Calculated properties

CoTaAs in #62 | r2SCAN | largest atomic moment: 0.80 μB | magnetisation: 0.22 T | size of the spin polarisation at Fermi level: 7 % | lead of parallel spins over the best other order: 15 meV per magnetic atom
WCo2N3 in #44 | r2SCAN | largest atomic moment: 1.87 μB | magnetisation: 0.00 T | size of the spin polarisation at Fermi level: 0.00 % | lead of parallel spins over the best other order: -53 meV per magnetic atom
IrScO4 in #14 | r²SCAN+rVV10 | largest atomic moment: 0.67 μB | magnetisation: 0.00 T | lead of parallel spins over the best other order: -45 meV per magnetic atom
SnGdBa35Ge15O4 in #6 | r2SCAN (remark: the magnetic order is undecided) | largest atomic moment: 7.25 μB | magnetisation: 0.05 T | size of the spin polarisation at Fermi level: 62 % | lead of parallel spins over the best other order: 0.0 meV per magnetic atom
HgV4C2 in #164 | r2SCAN (remark: the magnetic order is undecided) | largest atomic moment: 0.28 μB | magnetisation: 0.06 T | size of the spin polarisation at Fermi level: 16 % | lead of parallel spins over the best other order: 0.0 meV per magnetic atom
MgFe17Zn8 in P4/m | r2SCAN | largest atomic moment: 2.90 μB | magnetisation: 1.61 T | size of the spin polarisation at Fermi level: 42 % | lead of parallel spins over the best other order: 55 meV per magnetic atom
V3Te2 in #139 | r²SCAN+rVV10 | largest atomic moment: 1.40 μB | magnetisation: 0.10 T | size of the spin polarisation at Fermi level: 5 % | lead of parallel spins over the best other order: -21 meV per magnetic atom
Fe2Mn2Sr6O13 in #7 | r²SCAN+U (remark: the magnetic order is undecided) | largest atomic moment: 3.73 μB | magnetisation: 0.42 T | size of the spin polarisation at Fermi level: 100 % | lead of parallel spins over the best other order: -34 meV per magnetic atom
Cu9O2 in #115 | r2SCAN (remark: the magnetic order is undecided) | largest atomic moment: 0.18 μB | magnetisation: 0.03 T | size of the spin polarisation at Fermi level: 2 % | lead of parallel spins over the best other order: 1 meV per magnetic atom
BaCu2VO5 in P212121 | r2SCAN | largest atomic moment: 0.58 μB | magnetisation: 0.00 T | lead of parallel spins over the best other order: -17 meV per magnetic atom
γ-Fe2SiO4 | HSE06 | largest atomic moment: 3.50 μB | magnetisation: 0.00 T | lead of parallel spins over the best other order: -6 meV per magnetic atom [expt.: Fe2SiO4 (fayalite, Pnma): ordered moment 3.83 μB (for Fe, 35 K, M2 site, neutron diffraction)]
Rh3TlO6 in #2 | r2SCAN (remark: the magnetic order is undecided) | largest atomic moment: 0.36 μB | magnetisation: 0.00 T | size of the spin polarisation at Fermi level: 0.00 % | lead of parallel spins over the best other order: -2 meV per magnetic atom
AlNi9Si2 in #164 | r2SCAN | largest atomic moment: 0.21 μB | magnetisation: 0.13 T | size of the spin polarisation at Fermi level: 75 % | lead of parallel spins over the best other order: 7 meV per magnetic atom
AcO in #166 | r²SCAN+rVV10 (remark: the magnetic order is undecided) | largest atomic moment: 0.07 μB | magnetisation: 0.08 T | size of the spin polarisation at Fermi level: 8 %
VF2 in #164 | r²SCAN+U+rVV10 | largest atomic moment: 2.27 μB | magnetisation: 0.00 T | lead of parallel spins over the best other order: -11 meV per magnetic atom
PdCo3 in #129 | r2SCAN | largest atomic moment: 2.10 μB | magnetisation: 1.45 T | size of the spin polarisation at Fermi level: 63 % | lead of parallel spins over the best other order: 6 meV per magnetic atom